Simulation summary

r²SCAN gives GaSb4P2As3 (Imm2) a mass density of 5.018 g/cm³, an average distance from each atom to its closest neighbor of 2.610 angstrom, a lattice constant a of 3.918 angstrom, a unit-cell parameter b of 3.939 angstrom, a c of 36.17 angstrom and an average nearest-neighbor distance at the 4-coordinate Sb site of 2.742 angstrom.